Calculated properties

With r2SCAN ΔSCF on r2SCAN+rVV10 geometries, we obtain for a surface Hf atom (bonded to 5 O, and to O of the adsorbate; 1.8 Å below the adsorbate-free surface's top heavy atom) beside reacted acetylacetone (enol) (split into C5H7O2 (on Hf) and H (on O)) on bare a-HfO$_2$ surface (θ = 0.84 nm⁻²) (remark: its lab check passed, but had no case like this; one small patch, and a learned potential made the glass; its calibration, in a metal, may not carry over; other products may be lower; less sure for a transition metal in a compound) a binding energy E$_b$ of the hafnium 4f7/2 level with respect to the vacuum level of the surface without adsorbates (calibrated to one measured line) of 22.09 eV.